{"formula": "Zn2AlO2N", "sg": "Cmc21", "xc": "the Bethe-Salpeter equation for an X-ray absorption spectrum (on r2SCAN's bands)", "cross-section at the first peak of the N K edge by the Bethe-Salpeter equation [Mb]": 1.48}
{"formula": "CaBa2C6O6N6", "sg": "R-3, rhombohedral", "xc": "the Bethe-Salpeter equation for an X-ray absorption spectrum (on r2SCAN's bands)", "cross-section at the first peak of the N K edge by the Bethe-Salpeter equation [Mb]": 2.76}